DFT results

Crystal & Space group & Theory & Formation energy [eV per atom] & expt. \\
\hline
Ga$_{2}$S$_{3}$ & C222$_{1}$ & r²SCAN & -0.8 & Ga2S3 (Cc): formation enthalpy = -122.8 kcal/mol, or -1.065 eV/atom (298 K) \\